Ni2AgRu4 (space group Imm2) (on the lattice of Ni2AgCu4) was studied in r2SCAN, where its mean distance to the nearest neighbour equals 2.515 Å and its mean distance from the Ru site to its 12 nearest neighbours equals 2.564 Å. TiMoN (space group I41md) was studied in PBEsol, where its volume equals 12 Å³ per atom.